DFT results

Formula & Symmetry & Functional & Result \\
\hline
ULi$_2$CsBr$_6$ & #15 & r2SCAN+U & computed band gap 2.62 eV \\
triclinic Rb$_{2}$TaTe$_{3}$ & P$\bar{1}$, no. 2 & r2SCAN+rVV10 & energy above hull 44 meV/atom; cohesive energy 3.78 eV/atom; density 4.91 g/cm³; formation energy with spin-orbit coupling -0.863 eV/atom \\
orthorhombic Sr$_{2}$Ru$_{5}$B$_{4}$ & Fmmm, no. 69 & DFT-r2SCAN & quadrupole coupling size (B) 0.861 MHz; highest NQR line (B) 0.438 MHz \\
rhombohedral Ta$_{2}$Cr$_{3}$Ga & R$\bar{3}$m, no. 166 & DFT-r2SCAN & absorption of a small sphere in water (400 to 700 nm) 11 μm²/μm³; absorption of a small sphere in water (700 to 1350 nm) 3.6 μm²/μm³ \\